First-principles data

crystal; method; remark; n-type SBH [eV]; p-type SBH [eV]
Ag(111) contact to ZrCoBi(110), fit 3; r2SCAN+rVV10 with HSE06 band edges; this method failed a lab check: a barrier's change between two metals on one substrate; 0.615; 0.680
Mo2N(101) contact to Ta2O5(110); r2SCAN+rVV10 with HSE06 band edges; this method failed a lab check: a barrier's change between two metals on one substrate; 0.768; 3.92
NbSe2(0001) contact to SiSe2(010); r2SCAN+rVV10 with HSE06 band edges; this method failed a lab check: a barrier's change between two metals on one substrate; 1.98; 0.676
RuAl(110) contact to Si2N2O(110); r2SCAN+rVV10 with HSE06 band edges; this method failed a lab check: a barrier's change between two metals on one substrate; 3.99; 2.66